Calculated properties

formula	symmetry	case	method	remark	¹⁰³Rh isotropic hyperfine parameter a [MHz]	anisotropic ¹⁰³Rh hyperfine constant b (A∥ = a + 2b) [MHz]
monoclinic zirconium dioxide	P2₁/c	Rh substitutional on Zr (RhZr), charge 0, spin 1/2, about C1 symmetry, nucleus: Rh with 6 O at 1.90 to 2.21 Å, part of the defect and with the most spin	PBEsol on HSE06 geometries	transition-metal guests' couplings missed their lab check; the orbital term is left out, and may be large	26.0	20.9
sapphire (aluminum oxide)	-	Rh substitutional on Al (RhAl), charge +1, spin 1/2, about C1 symmetry, nucleus: Rh with 6 O at 1.94 to 1.98 Å, part of the defect and with the most spin	HSE06	transition-metal guests' couplings missed their lab check; the orbital term is left out, and may be large	41.8	-23.7
GaN (gallium(III) nitride)	-	Rh substitutional on Ga (RhGa), charge +1, spin 1/2, about C1 symmetry, nucleus: Rh with 4 N at 1.95 to 2.00 Å, part of the defect and with the most spin	HSE06	transition-metal guests' couplings missed their lab check; the orbital term is left out, and may be large	40.1	21.2